First-principles data

With PET-OMAD-S (machine-learned potential), we obtain for In3NbV2 (space group C2/m) a lowest q = 0 optical phonon frequency ν_opt (minus sign if imaginary) of 91.07 cm⁻¹.

Calculations on Mn2Ni3RhSc2 (space group Fmmm) with r²SCAN yield a lowest q = 0 optical phonon frequency ν_opt (minus sign if imaginary) of 65.34 cm⁻¹.

With PBEsol, we obtain for MgZn2O3 (space group I-4m2) (at 10 GPa) a lowest q = 0 optical phonon frequency ν_opt (minus sign if imaginary) of 109.5 cm⁻¹.

With HSE06, we obtain for Lu3CuO6 (space group P-1) (+3% uniaxial strain along [100]) a lowest q = 0 optical phonon frequency ν_opt (minus sign if imaginary) of 77.13 cm⁻¹.

With r²SCAN, we obtain for ScZrAl4 (space group F-43m) a lowest q = 0 optical phonon frequency ν_opt (minus sign if imaginary) of 174.7 cm⁻¹.

With r²SCAN, we obtain for delafossite copper aluminum dioxide (space group R-3m) ((11-20) biaxial strain, ε = -1%) a lowest q = 0 optical phonon frequency ν_opt (minus sign if imaginary) of 153.1 cm⁻¹, a lattice thermal conductivity (κ_xx + κ_yy + κ_zz)/3 at 300 K of 70.09 W m-1 K-1, a basal-plane (⊥ c) lattice thermal conductivity at T = 300 K of 63.85 W m-1 K-1, a c-axis lattice thermal conductivity at 300 K of 82.55 W m-1 K-1 and a κ_l,avg (300 K, no isotope scattering) of 71.26 W m-1 K-1. In the lab, unstrained CuAlO2 (delafossite, R-3m) shows a thermal conductivity of 3.5 W/(m K) (298 K) and a thermal conductivity of 3.5 W/(m K) (298 K, bulk material).

With r2SCAN+D3(BJ), we obtain for LiSbS2 (space group Pnma) a lowest q = 0 optical phonon frequency ν_opt (minus sign if imaginary) of 16.59 cm⁻¹.

With HSE06, we obtain for AlLuNb2O8 (space group Cm) a lowest q = 0 optical phonon frequency ν_opt (minus sign if imaginary) of 87.36 cm⁻¹.

Calculations on Heusler AlCo2Ta (under biaxial strain of -2.25% in the (001) plane, other dimensions fixed) with HSE06 yield a lowest q = 0 optical phonon frequency ν_opt (minus sign if imaginary) of 213.0 cm⁻¹.

Calculations on Nb4WMo3 (space group P4/mmm) with PET-MAD-S 1.6 (machine-learned potential) yield a lowest q = 0 optical phonon frequency ν_opt (minus sign if imaginary) of 56.02 cm⁻¹.

With PBEsol, we obtain for GeMoN4Na2 (space group I-4) a lowest q = 0 optical phonon frequency ν_opt (minus sign if imaginary) of 127.4 cm⁻¹, an average electronic part of the relative permittivity of 5.650, a directionally averaged long-wavelength refractive index of 2.377 and an optical birefringence (extraordinary minus ordinary) of 0.025.

With PET-OMat-S (machine-learned potential), we obtain for Al3Ge (space group Fm-3m) a lowest q = 0 optical phonon frequency ν_opt (minus sign if imaginary) of 132.0 cm⁻¹.

Calculations on As2In5N2P (space group R3m) ((0001) biaxial strain, ε = +1.6%) with r²SCAN yield a lowest q = 0 optical phonon frequency ν_opt (minus sign if imaginary) of 34.00 cm⁻¹.

Calculations on GeMgSe4Zn (space group I-4) with r²SCAN yield a lowest q = 0 optical phonon frequency ν_opt (minus sign if imaginary) of 70.40 cm⁻¹, an average electronic part of the relative permittivity of 5.696, a directionally averaged long-wavelength refractive index of 2.387 and an optical birefringence (extraordinary minus ordinary) of 0.059.

With PBEsol, we obtain for pyrochlore lutetium dititanate (space group Fd-3m) (at a pressure of 3 GPa) a lowest q = 0 optical phonon frequency ν_opt (minus sign if imaginary) of 10.14 cm⁻¹, an average electronic part of the relative permittivity of 6.091, a directionally averaged long-wavelength refractive index of 2.468 and an optical birefringence (extraordinary minus ordinary) of 0.000.

Calculations on cuprous hexafluorophosphate (space group Fm-3m) with vdW-DF3-opt1 yield a lowest q = 0 optical phonon frequency ν_opt (minus sign if imaginary) of -71.28 cm⁻¹.

With PBEsol, we obtain for Cd4ZnTe5 (space group R3m) a lowest q = 0 optical phonon frequency ν_opt (minus sign if imaginary) of 21.48 cm⁻¹.

With r²SCAN, we obtain for H6K2Sn (space group P-3m1) a lowest q = 0 optical phonon frequency ν_opt (minus sign if imaginary) of 97.70 cm⁻¹.

With EAM (force field), we obtain for TaTi5 (space group Cmmm) a lowest q = 0 optical phonon frequency ν_opt (minus sign if imaginary) of 36.69 cm⁻¹.

Calculations on BiRbTe2 (space group R-3m) with PBEsol yield a lowest q = 0 optical phonon frequency ν_opt (minus sign if imaginary) of 54.87 cm⁻¹.

With r²SCAN, we obtain for dimagnesium silicate (space group Cmc21) (at a pressure of 20 GPa) a lowest q = 0 optical phonon frequency ν_opt (minus sign if imaginary) of 119.0 cm⁻¹, an average electronic part of the relative permittivity of 3.030 and a directionally averaged long-wavelength refractive index of 1.741. In the lab, Mg2SiO4 (forsterite) at ambient pressure shows a refractive index of 1.67 (at 589 nm, single value for birefringent crystal).

Calculations on AsNaTe2Zr2 (space group R-3m) with PBEsol yield a lowest q = 0 optical phonon frequency ν_opt (minus sign if imaginary) of 78.14 cm⁻¹.

Calculations on ZrCuZn2 (space group F-43m) with PBEsol yield a lowest q = 0 optical phonon frequency ν_opt (minus sign if imaginary) of 145.6 cm⁻¹, a λ_e-ph of 0.422 and a mean free path of electrons at 300 K of 6.339 nm.

With r2SCAN+D3(BJ), we obtain for copper(I) dicyanamide (space group Cmcm) ((010) biaxial strain, ε = +2%) a lowest q = 0 optical phonon frequency ν_opt (minus sign if imaginary) of 15.94 cm⁻¹.

Calculations on In4LaY (space group F-43m) with WC yield a lowest q = 0 optical phonon frequency ν_opt (minus sign if imaginary) of 34.14 cm⁻¹.

With MACE-MPA-0 (machine-learned potential), we obtain for Mg2Ni4AsP3 (space group Amm2) (+1.8% shear strain between [100] and [001]) a lowest q = 0 optical phonon frequency ν_opt (minus sign if imaginary) of 36.89 cm⁻¹.

With HSE12s, we obtain for dhcp palladium (space group P63/mmc) (uniaxial [11-20] strain of +1.6%, laterally clamped) a lowest q = 0 optical phonon frequency ν_opt (minus sign if imaginary) of 36.23 cm⁻¹.

With r²SCAN, we obtain for AuLu3O6 (space group P-1) (using the Lu3CuO6 cell parameters) a lowest q = 0 optical phonon frequency ν_opt (minus sign if imaginary) of 77.52 cm⁻¹.

Calculations on MgScIrRh (space group F-43m) with SevenNet-l3i5 (machine-learned potential) yield a lowest q = 0 optical phonon frequency ν_opt (minus sign if imaginary) of 129.2 cm⁻¹.

With PET-MAD-S 1.6 (machine-learned potential), we obtain for AgPdSr2 (space group R3m) a lowest q = 0 optical phonon frequency ν_opt (minus sign if imaginary) of 66.93 cm⁻¹.

Calculations on Mg2CdO3 (space group Immm) with r²SCAN yield a lowest q = 0 optical phonon frequency ν_opt (minus sign if imaginary) of 134.7 cm⁻¹, an average electronic part of the relative permittivity of 3.782 and a directionally averaged long-wavelength refractive index of 1.945.

With LDA, we obtain for MgOSc3 (space group Pm-3m) a lowest q = 0 optical phonon frequency ν_opt (minus sign if imaginary) of 202.8 cm⁻¹.